DFT results

According to ωB97M-V/SMD//B3LYP-D4, the intermediate in the aqueous oxidation of the Si-C bond of Si(OH)3-CH2SiH3 (a cluster model of SiC or SiCO) by H2O2 (3 further explicit waters, etchant at 1 mol/L, multistep oxidation; at this point: adduct) has a Si-C Wiberg bond order (bond to the leaving group) of 0.73, an intrinsic atomic orbital charge on the central Si of 1.77 e and an intrinsic atomic orbital charge on the leaving C of -1.11 e.

According to LDA, the SnS monolayer (SnS structure type) (ε_biaxial = +1%, optimised from a polar initial guess) (remark: not checked against measurements) has a lattice constant along the armchair axis of 4.068 Å, a lattice constant along the zigzag axis of 4.041 Å, a thickness between its outer atomic planes of 2.82 Å, a polar displacement of the metals along the armchair axis of 0.165 Å, an in-plane 2D polarization of 156 pC/m and an effective charge of a metal atom over its polar displacement of 4.8 e.

At the r2SCAN with HSE06 band edges level, a C(O) center in cuprite (Cu2O) (remark: spin-orbit coupling matters here, and is left out; a charge may not be stable; the carriers probably lie mostly on the host's atoms) shows a transition level above valence band (+2/+1) of 0.38 eV, a transition level below conduction band (+2/+1) of 1.66 eV, a transition level above valence band (+1/0) of 0.53 eV, a transition level below conduction band (+1/0) of 1.51 eV, a transition level above valence band (-1/-2) of 1.94 eV and a transition level below conduction band (-1/-2) of 0.09 eV.

According to ωB97M-V//ωB97X-D3(BJ), the gas-phase dissociation B(CH2SiMe3)Cl2⁺ → B(CH2SiMe3)Cl⁺ + Cl (remark: not checked against measurements) has a dissociation energy at 0 K of 1.73 eV.

According to DLPNO-CCSD(T)/CBS//B3LYP-D4 plus ωB97M-V/SMD solvation with no outer waters, the aqueous equilibrium [Si(C2O4)(OH)3]⁻ + C2H2O4 ⇌ [Si(C2O4)2(OH)(H2O)]⁻ + H2O (ligand, in any protonation state: oxalate) (remark: not checked against measurements, and ωB97M-V/SMD's mean absolute error on binding constants is 8.1 log units) has a log10 of the equilibrium constant at 25 °C of 3.3.

According to RPBE ΔSCF on r2SCAN+rVV10 geometries, a C atom (in C6H15InN; bonded to 3 H and N; one of 2 alike) of reacted (3-dimethylaminopropyl)dimethylindium (split into C6H15InN (on Cu) and CH3 (on Cu)) on uncovered (111) face of copper (adsorption density 1.14 nm⁻²) (remark: not checked against measurements; other products may be lower) has a core-level C 1s binding-energy shift (relative to C bonded to 3 H and N in gaseous InMe2(dmp), after adding the adsorbate-free surface's work function) of -1.27 eV.

At the HSE06 ΔSCF on r2SCAN geometries level, an In atom (neighbours O at 2.07, 2.08, 2.16 and 2.27 Å; H at 1.89 Å; nearest metal Ga at 2.95 Å; 1.89 Å from the defect) at interstitial H (charge -1; as H on metal; nearest metals In at 1.9 Å, In at 2.0 Å, Ga at 2.6 Å, In at 2.9 Å and Ga at 3.4 Å) in non-crystalline In-Ga oxide of metal composition In:Ga = 1:1 (remark: not checked against measurements; a learned potential made the glass; usually not the lowest form at this charge; includes a lasting rearrangement of the glass; without the cell's charged background, about 0.2 eV higher per unit of positive charge) shows a core-level In 3d binding-energy shift (relative to its element's mean in the defect-free film) of 0.19 eV.

According to scalar-relativistic CCSD(T), the isolated neutral F–Ba diatomic system (lowest electronic state found, head-on collision, vs. center-of-mass energy) (remark: not checked against measurements) has a distance of closest approach (at 3000 eV) of 0.3266 Å.

According to RPBE//r2SCAN+rVV10, the removal of one surface atom as CF4(g) on 4H-SiC(0001), with one H on each top Si atom, after adsorbing 4.1 HF per nm² (in-plane supercell area: 0.98 nm2) (remark: not checked against measurements; a rebuilt layer, which a real surface needn't reach; an upper bound; on the hexagonally stacked one of this polytype's two terraces) has a removal energy (at the easiest site found, with any ligands taken from the surface) of 9.60 eV.

According to LDA, B-doped wurtzite AlN with B on 25% of cation sites (single-domain, fully relaxed Al36B12N48 supercell, one special quasi-random structure) (remark: not checked against measurements) has a piezoelectric constant e33 of 1.16 C/m², a piezoelectric constant e31 of -0.93 C/m², a piezoelectric constant e15 of -0.25 C/m² and a piezoelectric constant e31,f of a clamped film of -1.29 C/m².

At the transition-state theory on rev-vdW-DF2//r2SCAN+rVV10 level, the reaction [C2H3O2]* + Mo(cht)(CO)3 → [C2H3O2]Mo(cht)(CO)2* + CO (Mo(cht)(CO)3 = tricarbonyl(cycloheptatriene)molybdenum) at a full inhibitor layer of acetic acid (bound by AcOH + OH* → C2H3O2* + H2O; 3.4 per nm²), less one molecule per cell, on a-SiO2 (4.1 OH/nm²) (surface cell area 1.45 nm², p = 10 Pa) (remark: not checked against measurements; an unconfirmed saddle; one patch of a glass that a learned potential made; the slab has a lower form; with estimated vibrations) shows a log10 of the net rate per site in s⁻¹, ignoring competing reactions (150 °C) of -13.0, a log10 of the net rate per site in s⁻¹, ignoring competing reactions (250 °C) of -10.7 and a log10 of the net rate per site in s⁻¹, ignoring competing reactions (350 °C) of -9.1.

At the HSE06 level, wurtzite AlN with Y on 4.17% of the cation sites (stress-free, one quasi-random Al46Y2N48 cell) (remark: the same calculation in r2SCAN+rVV10 missed its lab check) shows an optical permittivity perpendicular to c of 4.25 and an optical permittivity along c of 4.41.

According to r2SCAN+rVV10, a C atom (bonded to H, 2 C and Mn; C-C 1.41 to 1.43 Å, C-Mn 2.14 Å; one of 2 alike) of gaseous tricarbonyl(methylcyclopentadienyl)manganese (Mn(MeCp)(CO)3) (free molecule) has a bond length C-H of 1.08 Å.

According to transition-state theory on HSE06-D3(BJ)//r2SCAN+rVV10, the etch step F2(g) → F (on a further Si and a further Si) + F (on a further Si), with the surface's Si-Si parted (the first reaction of F2 near the Si-O back bond of (*O)2(*SiF)SiF; O inserted in two of its back bonds) on (2×1) Si(100) with one fluorine atom chemisorbed on each atom of the surface dimers (lateral cell size: 1.18 nm²) (remark: r2SCAN+rVV10 missed its lab check on barriers; another bond may react more easily; the saddle may be that of another motion) has a log10 of the rate of crossing the barrier in s⁻¹ (from the gas at 1 Torr, per free site, 25 °C) of 3.0, a log10 of the rate of crossing the barrier in s⁻¹ (from the gas at 1 Torr, per free site, 250 °C) of 3.3 and a log10 of the rate of crossing the barrier in s⁻¹ (from the gas at 1 Torr, per free site, 600 °C) of 3.6.

According to r²SCAN, an O atom (bonded to 3 Ga; 2.17 Å from the defect) at an O vacancy (charge +2; the missing O was bonded to 3 Ga and 1 Zn; nearest metals Ga at 2.1 Å, Ga at 2.3 Å, Ga at 2.8 Å, Zn at 2.9 Å and Ga at 3.1 Å) in non-crystalline Ga-Zn oxide of metal composition Ga:Zn = 5:1 (remark: not checked against measurements; a learned potential made the glass; includes a lasting rearrangement of the glass; without the cell's charged background, about 0.2 eV higher per unit of positive charge; with the core hole its sign may differ) has an initial-state O 1s binding-energy shift (relative to its element's mean in the defect-free film) of 0.07 eV and an initial-state O 1s binding-energy shift (relative to the same atom without the defect) of 0.55 eV.

At the rev-vdW-DF2 level, the (110) surface of PdAl [P213] (outer planes as cut: AlPd/Al/Al/AlPd at depths of 0.0/0.7/1.1/1.7 Å) (remark: not checked against measurements) shows a surface energy (at mid-range chemical potentials) of 1.9 J/m2, a surface energy (Al-poor limit) of 2.1 J/m2 and a surface energy (Al-rich limit) of 1.7 J/m2.

At the harmonic transition-state theory on r2SCAN+rVV10//rev-vdW-DF2 level, the reaction MoHCp2* → MoH(Cp)* + (Cp)* on Si-terminated tetragonal MoSi2(112) (remark: the same calculation in rev-vdW-DF2 missed its lab check on barriers; the surface itself rearranges) shows a log10 of the backward rate constant in s⁻¹ (300 °C, per site at unit coverages) of -8.7.

According to r²SCAN, an isolated Al atom dissolved in compacted a-SiO2 (averaged over the lowest-energy site in each cell) (remark: not checked against measurements; the glass is a bond-switching model) has a transition level above valence band (+3/+1) of 1.94 eV and a transition level above valence band (+1/0) of 4.31 eV.

According to ωB97M-V//PBE0-D3(BJ), the gas-phase reaction [W(OMe)5]2 → 2 W(OMe)5 (remark: not checked against measurements; a ground state's spin is unsure) has a dissociation enthalpy at 298 K of 170.5 kJ/mol, a Gibbs energy of reaction at 298 K and 1 bar of 93 kJ/mol, a Gibbs energy of reaction at 500 K and 1 bar of 43 kJ/mol and a Gibbs energy of reaction at 700 K and 1 bar of -5 kJ/mol.

At the dielectric-dependent range-separated hybrid r2SCAN level, OH-for-N substitution in a suspended h-BN monolayer (remark: one charge is never the lowest in HSE06 (negative U); the conduction band edge is a weakly bound state; such values missed their lab check) shows a transition level below conduction band (+2/+1) of 6.47 eV and a transition level below conduction band (+1/0) of 6.85 eV.

At the LDA on r2SCAN geometries level, slip by 1/2[1-11] on (110) in W [Im-3m] (ε_zz = −3% (z ∥ plane normal), enthalpy at the corresponding fixed σ_zz) (remark: not checked against measurements) shows a unstable stacking fault energy (relaxed only along the normal) of 2110 mJ/m².

According to BEEF-vdW on rescaled rev-vdW-DF2 geometries, Mg substituting for one Pd atom in the first layer of the Pd(111) surface (remark: the same calculation in rev-vdW-DF2 missed its lab check on pure metals) has a substitution energy (Mg taken from solid Mg, Pd returned to solid Pd) of -2.10 eV and a segregation energy (from the like site 4.5 Å deep, negative if this site is favored) of 0.08 eV.

At the harmonic free energies on rev-vdW-DF2 level, an adlayer of atomic Br on Hf/N-terminated HfN(100) (1.03 nm² cell) (remark: not checked against measurements; rough, and ignores reactions) shows an equilibrium coverage (200 °C, under 10 Pa of Br2) of 8.8 per nm², an equilibrium coverage (300 °C, under 10 Pa of Br2) of 8.8 per nm² and an equilibrium coverage (400 °C, under 10 Pa of Br2) of 8.8 per nm².

At the ωB97M-V//ωB97X-D3(BJ) level, the gas-phase dissociative ionization e⁻ + Ta(O)H → TaO⁺ + H + 2 e⁻ (remark: not checked against measurements; a ground state's spin is unsure) shows a thermochemical threshold energy at 0 K of 10.53 eV.

At the r2SCAN-D4//ωB97X-D3(BJ) level, gaseous SiI4 (name: silicon tetraiodide) (remark: this method's mean absolute error is over its lab check's limit) shows a vertical ionization energy of 8.84 eV.

At the r²SCAN level, an O atom (bonded to 2 Ga and 1 Zn at 1.91 to 2.04 Å) in underdense amorphous InGaZnO4 of density 4.75 g/cm³ (defect-free, melt-quenched sample 5) (remark: such values missed their lab check; a learned potential made the glass) shows a quadrupole coupling C_Q of ¹⁷O of 3.91 MHz and a field-gradient asymmetry η of 0.72.

According to HSE06, interstitial-type H defect near the boundary of non-crystalline Al2O3 on non-crystalline In3GaZn2O8 (2.1 Å deep in the amorphous In3GaZn2O8 measured from interface #1, number of bonds: 1 to O for charge +1 e, 1 to In and 1 to Zn for charge -1 e) (remark: one site in one model; one charge is only metastable; includes a wider rearrangement of the stack; this method missed its lab check) has a transition level above valence band of amorphous In3GaZn2O8 (+1/-1) of 3.34 eV, a transition level below conduction band of amorphous In3GaZn2O8 (+1/-1) of -1.08 eV, a transition level above valence band of amorphous Al2O3 (+1/-1) of 3.18 eV and a transition level below conduction band of amorphous Al2O3 (+1/-1) of 2.26 eV.

According to GGA-PBEsol, sphalerite-type ZnO with Ca occupying 25% of the cation sublattice (0 GPa, Zn36Ca12O48 quasirandom supercell, single configuration) (remark: not checked against measurements) has a lattice constant a of 4.688 Å.

According to harmonic transition-state theory on r2SCAN+rVV10//rev-vdW-DF2, the surface step AlH(CH3)2* + TiF4* → AlH(CH3)2F* + TiF3* on the aluminum-terminated (110) face of Al3Ti (remark: the same calculation in rev-vdW-DF2 missed its lab check on barriers; may include the slab's own magnetism) has a log10 of the backward rate constant in s⁻¹ (300 °C, per site at unit coverages) of 7.8.

According to PBE0-D3(BJ)//ωB97X-D3(BJ), the dissociation of CFClI2 into CClI2 and F in the gas phase (remark: not checked against measurements) has a bond dissociation energy at 0 K of 4.16 eV.

At the ωB97M-V/SMD//B3LYP-D4 with 12 explicit outer waters and a learned potential's vibrations level, the aqueous conversion of [In(C5H5N)(H2O)5]³⁺ (octahedral, singlet, ligand bound by 1 ring N) to [In(C5H5N)(H2O)6]³⁺ (pentagonal bipyramidal, singlet, ligand bound by 1 ring N) (balanced by liquid water; ligand, in any protonation state: pyridine) (remark: not checked against measurements; unsure by about 10 kJ/mol) shows a standard Gibbs energy change at 25 °C of 43.0 kJ/mol.

At the LDA level, ZrO2 (Pca2₁) doped with Ti at 6.25% of the cation sublattice ((001) thin film, in-plane biaxial strain 0%, one Zr30Ti2O64 quasirandom supercell, homogeneous ferroelectric switching along the Pbcm path in which O²⁻ penetrates the cation planes) (remark: the same calculation in r2SCAN+rVV10 missed its lab check; real films switch at far lower fields) shows an intrinsic coercive field from the path's steepest slope (forward) of 14.2 MV/cm and an intrinsic coercive field from the path's steepest slope (backward) of 13.8 MV/cm.